Calculated properties

Compound & Space group & Functional & Remark & Formation energy [eV per atom] \\
\hline
SrMg2Zn2In2 & R-3m & GAM & doubtful: it includes the strain energy of another functional's geometry & 0.14 \\